Calculated properties

Calculations on the (110) surface of CoTi (Pm-3m) (4.2 Å film) with PBEsol (remark: doubtful) yield a WF of 4.11 eV.
Experiment gives NiSi2 (Fm-3m) a work function of 5.03 eV. With PBE, we obtain for the tetragonal NiSi2 (100) surface (I4/mcm) (5.5 Å thick) a WF of 4.88 eV.
With PBEsol, we obtain for In(Ge) (site 2 of 2) in a sheet of GeAsSe (on 1 of 8 sublattice sites) a WF of 5.59 eV.
With r2SCAN, we obtain for a (101)-oriented slab of BaZn2As2 (thickness t ≈ 12 Å (ordered-cell indices), Bi substitution at the outermost As sites) a WF of 3.69 eV.
With PBEsol, we obtain for the orthorhombic BaCuF4 (010) surface (Cmc2_1) (7.1 Å thick) a WF of 6.03 eV.
Calculations on the monoclinic HfTi3N4 (010) surface (C2/m) (6.1 Å thick) with PBEsol yield a WF of 3.30 eV.
Calculations on the rhombohedral TiTaC (11-20) surface (R3m) (7.7 Å thick) with PBE yield a WF of 2.83 eV.
Calculations on an atomically thin sheet of trigonal IrAsI (P3m1) (number of layers: 4) with optB88-vdW (remark: doubtful) yield a WF of 4.44 eV.
Calculations on a (111)-oriented slab of AuCu3 (~11 Å thick, outermost Cu replaced by Ag) with PBEsol yield a WF of 4.91 eV.
Calculations on an atomically thin sheet of monoclinic TaWSe4 (Cm) (1 ML) with PBE yield a WF of 5.28 eV.
Calculations on Bi(Nb) in a sheet of NbSSe (dopant: Bi, 25%) with PBE (remark: doubtful) yield a WF of 5.91 eV.
Experimentally, TiSi2 (Fddd) has a work function of 3.95 eV. Calculations on the C49 TiSi2 (001) surface (Cmcm) (7.1 Å thick) with PBEsol yield a WF of 4.49 eV.
Calculations on the (100) surface of KZnBi (P4/nmm) (11.8 Å film) with rVV10 (remark: doubtful) yield a WF of 3.27 eV.
Calculations on the (100) surface of YSc2In3N6 (C2/m) (14.7 Å film) with PBEsol yield a WF of 4.32 eV.
Calculations on the monoclinic Pt3S2Se4 (010) surface (C2/m) (22.2 Å thick) with PBEsol yield a WF of 5.14 eV.
With r2SCAN, we obtain for the tetragonal NbWCr2N2 (100) surface (P4/nmm) (6.0 Å thick) (remark: doubtful) a WF of 4.21 eV.